DFT results

When cleavage on the (111) plane of GaP (F-43m) (with a stepped cut in a cell of 7.71 × 7.71 Å at 60°) is calculated with r2SCAN+rVV10 on r2SCAN geometries (remark: not checked against measurements; may depend on the slab's thickness), the relaxed W_sep (two-surface total, lowest-energy r2SCAN geometry found) is 2.59 J m-2.
When cleavage along the (10-10) plane of TaN (P-6m2, No. 187) (WC-type, cleaved between atomic layers 1.70 Å apart to give N- and Ta-terminated surfaces) is calculated with RPBE on rescaled r2SCAN geometries (remark: not checked against measurements; the clean faces are a reconstruction, which may need heat to form), the relaxed work of separation W_sep in the 1×1 surface cell (both surfaces combined) is 2.94 J m-2.
When cleavage through a sheet of Zn on Ir sites in the (111) plane of Ir (Fm-3m) (3.91 Zn per nm² or 1 per 4 primitive cells of the plane, neutral cell, cut between atomic planes 2.22 Å apart) is calculated with PBEsol on rescaled r2SCAN geometries (remark: not checked against measurements), the relaxed cleavage energy (sum over both faces) is 5.11 J m-2.
When cleavage along the (210) plane of SrO (Fm-3m, No. 225) (cleavage across an interplanar gap of 1.15 Å, exposing Sr and O atoms on each side) is calculated with DFT (r2SCAN) (remark: not checked against measurements; may depend on the slab's thickness), the relaxed work of separation W_sep in the 1×1 surface cell (both surfaces combined) is 1.964 J m-2.
We ran PBEsol on rescaled r2SCAN geometries on cleavage on the (100) plane of ZrSi2 (Cmcm) (C49 structure, axes c < a < b, a cut that shares one atomic plane's atoms between the two sides, with 1 Zr and 1 Si per cell outermost on one side and 1 Zr and 3 Si per cell on the other) (remark: not checked against measurements; may be of another magnetic state) and found that its relaxed work of separation W_sep in the 1×1 surface cell (both surfaces combined) is 4.15 J m-2.
When cleavage on the (211) plane of LiF (Fm-3m) (with a stepped cut in a cell of 5.64 × 6.91 Å) is calculated with PBEsol on rescaled r2SCAN geometries (remark: not checked against measurements; the clean faces are a reconstruction, which may need heat to form), the relaxed W_sep (two-surface total, lowest-energy r2SCAN geometry found) is 1.433 J m-2.
When cleavage along the (001) plane of SnCu3 (Pmmn, No. 59) (D0a, b < c < a setting, cleaved between planes 1.51 Å apart, Sn-terminated on both faces) is calculated with r2SCAN+rVV10 on r2SCAN geometries (remark: not checked against measurements), the relaxed work of separation W_sep in the 1×1 surface cell (both surfaces combined) is 2.25 J m-2, the unrelaxed work of separation (both surfaces combined) is 2.32 J m-2 and the rigid-block cohesive strength estimated at the separation of maximum traction in r2SCAN is 13.3 GPa.
When cleavage along the (11-20) plane of TiB2 (P6/mmm, No. 191) (AlB2 structure, interlayer spacing of 1.51 Å at the cut, mixed Ti/B termination on both faces) is calculated with DFT (r2SCAN) (remark: not checked against measurements), the relaxed work of separation W_sep in the 1×1 surface cell (both surfaces combined) is 8.42 J m-2, the unrelaxed work of separation (both surfaces combined) is 8.52 J m-2, the critical cleavage stress σ_c for rigid separation is 68.6 GPa, the crack opening at the maximum of the traction–separation curve is 0.55 Å and the rigid separation energy per cut bond is 0.90 eV.
When cleavage on the (100) plane of PdSi (Pnma) (MnP-type structure, axes b < a < c, a corrugated cut whose sides interlock by 0.03 Å, with Pd outermost on both sides) is calculated with DFT (r2SCAN) (remark: not checked against measurements), the relaxed work of separation W_sep in the 1×1 surface cell (both surfaces combined) is 3.20 J m-2.